| formula | symmetry | functional | result |
|---|---|---|---|
| Be2SnGeAs4 | I-4 | r2SCAN | phonon contribution to the Helmholtz free energy (T = 298 K) 5 meV per atom |
| Pb₁₅TiO₁₇ | Pmm2, no. 25 | r2SCAN+rVV10 | phonon contribution to the Helmholtz free energy (T = 298 K) -8 meV per atom |
| BiMnIn₂S₆ | P2₁/m, no. 11 | r2SCAN+rVV10 | phonon contribution to the Helmholtz free energy (T = 50 K) 34 meV per atom; phonon contribution to the Helmholtz free energy (T = 100 K) 30 meV per atom; phonon contribution to the Helmholtz free energy (T = 200 K) 10 meV per atom; phonon contribution to the Helmholtz free energy (T = 298 K) -19 meV per atom; phonon contribution to the Helmholtz free energy (T = 600 K) -152 meV per atom; phonon contribution to the Helmholtz free energy (T = 1000 K) -387 meV per atom |
| CuGe₂P₃ | Imm2, no. 44 | r2SCAN | phonon contribution to the Helmholtz free energy (T = 298 K) 8 meV per atom |
| ordered Mg₀.₈Hg₀.₂S | R3m, no. 160 | r2SCAN | phonon contribution to the Helmholtz free energy (T = 298 K) -3 meV per atom |
| LaAuOTe | Cmme | r2SCAN | phonon contribution to the Helmholtz free energy (T = 200 K) -4 meV per atom |
| ordered Mg₀.₅Zn₀.₅Te | Cm, no. 8 | r2SCAN+rVV10 | phonon contribution to the Helmholtz free energy (T = 200 K) -5 meV per atom |
| GaGeAsSe | P3m1 | r2SCAN+rVV10 | phonon contribution to the Helmholtz free energy (T = 200 K) 7 meV per atom |
| CaSn₅Te₆ | C2/m, no. 12 | r2SCAN+rVV10 | phonon contribution to the Helmholtz free energy (T = 100 K) 5 meV per atom |
| C₂H₆KN₄O₄P | Fdd2, no. 43 | r2SCAN+rVV10 | phonon contribution to the Helmholtz free energy (T = 1000 K) -6 meV per atom |
| MnAl₂Se₂S₂ | C2, no. 5 | r2SCAN | phonon contribution to the Helmholtz free energy (T = 298 K) -2 meV per atom |
| BaF₄ | P2₁/m, no. 11 | r2SCAN | phonon contribution to the Helmholtz free energy (T = 298 K) -8 meV per atom |
| LiTlO2 | I41/amd | r2SCAN | phonon contribution to the Helmholtz free energy (T = 298 K) -3 meV per atom |
| C₁₂H₁₀Cl₂HgN₂O₄ | P1̄, no. 2 | r2SCAN+rVV10 | phonon contribution to the Helmholtz free energy (T = 1000 K) -8 meV per atom |
| MnIn₂Se₂S₂ | C2, no. 5 | r2SCAN+rVV10 | phonon contribution to the Helmholtz free energy (T = 200 K) 3 meV per atom |
| AgAsO2 | C2 | r2SCAN | phonon contribution to the Helmholtz free energy (T = 298 K) 8 meV per atom |